Within r2SCAN, orthorhombic Ag5 Ba6 Pd1 [Cmmm] is found to have a B_0 of 28 GPa.
Within r2SCAN, Ni9SnSb2 [P4/mmm] is found to have a B_0 of 188 GPa.
Within r2SCAN, tetragonal Bi2 In1 Pd7 [I4/mmm] is found to have a B_0 of 126 GPa.
Within r2SCAN, monoclinic B1 Co4 P3 [Pm] is found to have a B_0 of 226 GPa.
triclinic C7H8AuBrN2 [P-1] was studied in r²SCAN+rVV10, where its B_0 equals 12 GPa.
Within r2SCAN, GaRhTaO6 [P42nm] is found to have a B_0 of 238 GPa.
Within r²SCAN+U, Co3Fe4(PO4)6 [P-1] is found to have a B_0 of 124 GPa.
Within r²SCAN+rVV10, monoclinic C14H6AgN7O3 [Cm] is found to have a B_0 of 15 GPa.
cubic Pd1 Rh5 Te8 [F-43m] was studied in r2SCAN, where its B_0 equals 96 GPa.
MgFeGa4O8 [Cm] was studied in r²SCAN+U, where its B_0 equals 189 GPa.
tetragonal Ba2 Ge3 In4 Zn1 [P-4m2] was studied in r2SCAN, where its B_0 equals 46 GPa.
tetragonal Al1 Ca2 Fe1 O3 P1 [P4/nmm] was studied in r2SCAN, where its B_0 equals 109 GPa.